| crystal | space group | system | theory | E_vac − EF [eV] |
|---|---|---|---|---|
| Sc2RhPd | P4/mmm | (110) surface, 9.0 Å film | GGA-PBEsol | 3.89 |
| WSi2O6 | C2/c | (001) surface, 4.8 Å film | LDA | 5.52 |
| ordered Ba0.5Sr0.25Ca0.25 | F-43m | (110) facet, 9.9 Å thick | r²SCAN | 2.51 |
| BiPdCa | - | (100)-oriented film, with a thickness of about 11 Å, orientation given in the ordered crystal's own axes | GGA-PBEsol | 3.88 |